First-principles data

DFT (r2SCAN) run on underdense amorphous InGaZnO4 of density 4.75 g/cm³, Zn atom (neighbours O at 1.96, 2.01, 2.02 and 2.03 Å; nearest metal Zn at 2.80 Å; 5.07 Å from the defect) at an O vacancy holding one H (charge 0; as H on metal; the missing O was bonded to 1 In, 1 Ga and 1 Zn; nearest metals In at 1.8 Å, Zn at 2.0 Å, Ga at 2.3 Å, In at 3.7 Å and Zn at 4.1 Å) (remark: not checked against measurements; a learned potential made the glass; the isotropic part lacks core polarization; this form is never the stable one in HSE06) finished: isotropic ⁶⁷Zn hyperfine coupling = 10.6 MHz, principal ⁶⁷Zn hyperfine value (smallest in size) = 9.7 MHz, principal ⁶⁷Zn hyperfine value (middle in size) = 10.1 MHz, principal ⁶⁷Zn hyperfine value (largest in size) = 12.1 MHz
DFT (r2SCAN) run on amorphous ternary oxide containing gallium and zinc in a mole ratio of 1 to 1, Zn atom (neighbours O at 1.90, 1.92 and 2.00 Å; nearest metal Ga at 2.63 Å; 4.88 Å from the defect) at an O vacancy holding one H (charge 0; as H on metal; the missing O was bonded to 1 Ga and 2 Zn; nearest metals Zn at 1.5 Å, Zn at 2.1 Å, Ga at 2.7 Å, Ga at 3.0 Å and Ga at 3.4 Å) (remark: not checked against measurements; a learned potential made the glass; the isotropic part lacks core polarization; this form is never the stable one in HSE06) finished: isotropic ⁶⁷Zn hyperfine coupling = 169 MHz, principal ⁶⁷Zn hyperfine value (smallest in size) = 154 MHz, principal ⁶⁷Zn hyperfine value (middle in size) = 159 MHz, principal ⁶⁷Zn hyperfine value (largest in size) = 192 MHz
LAK on r2SCAN geometries run on amorphous ternary oxide containing gallium and zinc in a mole ratio of 1 to 5, Zn atom (neighbours O at 1.95, 1.97, 1.98 and 2.10 Å; nearest metal Zn at 2.69 Å; 5.27 Å from the defect) at an O vacancy (charge +1; the missing O was bonded to 4 Zn; nearest metals Zn at 1.8 Å, Zn at 1.9 Å, Zn at 2.4 Å, Zn at 3.0 Å and Zn at 3.1 Å) (remark: not checked against measurements; a learned potential made the glass; the isotropic part lacks core polarization; this form is never the stable one in HSE06) finished: isotropic ⁶⁷Zn hyperfine coupling = 9.5 MHz, principal ⁶⁷Zn hyperfine value (smallest in size) = 8.9 MHz, principal ⁶⁷Zn hyperfine value (middle in size) = 9.1 MHz, principal ⁶⁷Zn hyperfine value (largest in size) = 10.6 MHz
DFT (r2SCAN) run on amorphous 1:3:6 indium-gallium-zinc oxide, Zn atom (neighbours O at 1.97, 2.03, 2.07, 2.13 and 2.14 Å; nearest metal Ga at 2.79 Å; 3.32 Å from the defect) at interstitial H (charge 0; as H on metal; nearest metals Zn at 1.8 Å, Zn at 2.4 Å, Ga at 2.7 Å, Ga at 2.8 Å and In at 3.3 Å) (remark: a learned potential made the glass; the structure isn't a minimum in HSE06; the isotropic part lacks core polarization; this form is never the stable one in HSE06) finished: isotropic ⁶⁷Zn hyperfine coupling = -3.3 MHz, principal ⁶⁷Zn hyperfine value (smallest in size) = -3.0 MHz, principal ⁶⁷Zn hyperfine value (middle in size) = -3.2 MHz, principal ⁶⁷Zn hyperfine value (largest in size) = -3.5 MHz
HSE06 on r2SCAN geometries run on amorphous In-Ga-Zn oxide (In:Ga:Zn = 1:1:2), Zn atom (neighbours O at 1.94, 1.95 and 1.99 Å; nearest metal Ga at 2.94 Å; 1.75 Å from the defect) with the most spin in its sphere at an O vacancy (charge +1; the missing O was bonded to 1 In and 2 Zn; nearest metals Zn at 1.7 Å, Zn at 2.2 Å, In at 2.2 Å, Zn at 2.8 Å and In at 3.2 Å) (remark: not checked against measurements; a learned potential made the glass; it may ionize in a larger cell; the isotropic part lacks core polarization; this form is never the stable one in HSE06) finished: isotropic ⁶⁷Zn hyperfine coupling = 292 MHz, principal ⁶⁷Zn hyperfine value (smallest in size) = 283 MHz, principal ⁶⁷Zn hyperfine value (middle in size) = 285 MHz, principal ⁶⁷Zn hyperfine value (largest in size) = 308 MHz
HSE06 on r2SCAN geometries run on amorphous ternary oxide containing indium and zinc in a mole ratio of 1 to 3, Zn atom (neighbours O at 1.95, 1.98 and 2.01 Å; H at 1.78 and 1.86 Å; nearest metal Zn at 2.94 Å; 1.78 Å from the defect) at an O vacancy holding two H (charge +1; as two H on metals; the missing O was bonded to 1 In and 3 Zn; nearest metals Zn at 1.9 Å, Zn at 2.1 Å, Zn at 2.2 Å, In at 2.4 Å and Zn at 3.0 Å) (remark: a learned potential made the glass; the structure isn't a minimum in HSE06; the isotropic part lacks core polarization; this form is never the stable one in HSE06) finished: isotropic ⁶⁷Zn hyperfine coupling = -41.8 MHz, principal ⁶⁷Zn hyperfine value (smallest in size) = -29.7 MHz, principal ⁶⁷Zn hyperfine value (middle in size) = -42.1 MHz, principal ⁶⁷Zn hyperfine value (largest in size) = -53.6 MHz
LAK on r2SCAN geometries run on amorphous In-Zn oxide (In:Zn = 1:5), Zn atom (neighbours O at 1.86, 1.94 and 1.98 Å; nearest metal Zn at 2.62 Å; 2.21 Å from the defect) at an O vacancy holding one H (charge 0; as H on metal; the missing O was bonded to 1 In and 2 Zn; nearest metals In at 1.7 Å, Zn at 2.2 Å, Zn at 2.5 Å, Zn at 2.6 Å and Zn at 3.1 Å) (remark: not checked against measurements; a learned potential made the glass; the isotropic part lacks core polarization; this form is never the stable one in HSE06) finished: isotropic ⁶⁷Zn hyperfine coupling = -0.6 MHz, principal ⁶⁷Zn hyperfine value (smallest in size) = -5.0 MHz, principal ⁶⁷Zn hyperfine value (middle in size) = -8.5 MHz, principal ⁶⁷Zn hyperfine value (largest in size) = 11.7 MHz
DFT (r2SCAN) run on amorphous ternary oxide containing gallium and zinc in a mole ratio of 1 to 2, Zn atom (neighbours O at 1.93, 1.94, 2.00 and 2.29 Å; nearest metal Zn at 2.91 Å; 1.99 Å from the defect) at an O vacancy (charge +1; the missing O was bonded to 1 Ga and 3 Zn; nearest metals Ga at 1.6 Å, Zn at 2.0 Å, Zn at 2.2 Å, Zn at 2.3 Å and Zn at 3.2 Å) (remark: not checked against measurements; a learned potential made the glass; the isotropic part lacks core polarization; this form is never the stable one in HSE06) finished: isotropic ⁶⁷Zn hyperfine coupling = 24.3 MHz, principal ⁶⁷Zn hyperfine value (smallest in size) = 20.3 MHz, principal ⁶⁷Zn hyperfine value (middle in size) = 21.7 MHz, principal ⁶⁷Zn hyperfine value (largest in size) = 30.8 MHz
DFT (r2SCAN) run on amorphous 1:1:4 indium-gallium-zinc oxide, Zn atom (neighbours O at 1.87, 2.01 and 2.17 Å; H at 1.63 Å; nearest metal Ga at 2.62 Å; 1.37 Å from the defect) at an O vacancy holding one H (charge 0; as H on metal; the missing O was bonded to 2 Ga and 2 Zn; nearest metals Zn at 1.4 Å, Ga at 1.9 Å, Ga at 2.3 Å, Zn at 2.6 Å and Zn at 3.0 Å) (remark: not checked against measurements; a learned potential made the glass; the isotropic part lacks core polarization; this form is never the stable one in HSE06) finished: isotropic ⁶⁷Zn hyperfine coupling = -13.7 MHz, principal ⁶⁷Zn hyperfine value (smallest in size) = -10.0 MHz, principal ⁶⁷Zn hyperfine value (middle in size) = -12.5 MHz, principal ⁶⁷Zn hyperfine value (largest in size) = -18.6 MHz
LAK on r2SCAN geometries run on amorphous ternary oxide containing gallium and zinc in a mole ratio of 2 to 1, Zn atom (neighbours O at 1.91, 1.95, 2.05 and 2.07 Å; nearest metal Ga at 3.08 Å; 4.02 Å from the defect) at interstitial H (charge 0; as H on metal; nearest metals Zn at 1.7 Å, Zn at 2.8 Å, Ga at 3.2 Å, Ga at 3.3 Å and Ga at 3.4 Å) (remark: a learned potential made the glass; the isotropic part lacks core polarization; this form is never the stable one in HSE06) finished: isotropic ⁶⁷Zn hyperfine coupling = -0.6 MHz, principal ⁶⁷Zn hyperfine value (smallest in size) = -1.7 MHz, principal ⁶⁷Zn hyperfine value (middle in size) = 2.4 MHz, principal ⁶⁷Zn hyperfine value (largest in size) = -2.4 MHz
HSE06 on r2SCAN geometries run on amorphous 5:1:6 indium-gallium-zinc oxide, Zn atom (neighbours O at 1.89, 1.89 and 1.92 Å; H at 1.77 Å; nearest metal Zn at 2.79 Å; 1.77 Å from the defect) at interstitial H (charge 0; as H on metal; nearest metals Zn at 1.8 Å, Zn at 1.8 Å, Zn at 1.8 Å, In at 2.9 Å and Zn at 3.3 Å) (remark: a learned potential made the glass; the structure isn't a minimum in HSE06; the isotropic part lacks core polarization; this form is never the stable one in HSE06) finished: isotropic ⁶⁷Zn hyperfine coupling = -34.9 MHz, principal ⁶⁷Zn hyperfine value (smallest in size) = -22.0 MHz, principal ⁶⁷Zn hyperfine value (middle in size) = -36.1 MHz, principal ⁶⁷Zn hyperfine value (largest in size) = -46.6 MHz